Formula & System & Method & d$_{min}$(Ru–Te), q = +2 [Å] & Distance of the Ru atom from the lattice site, charge +2 [Å] & d$_{min}$(Ru–Te), q = +1 [Å] & Distance of the Ru atom from the lattice site, charge +1 [Å] & d$_{min}$(Ru–Te), q = 0 [Å] & Distance of the Ru atom from the lattice site, charge 0 [Å] \\
\hline
zinc telluride & Ru incorporated on the Zn sublattice (RuZn) & r2SCAN+rVV10 & 2.56 & 0.10 & 2.59 & 0.04 & 2.61 & 0.01 \\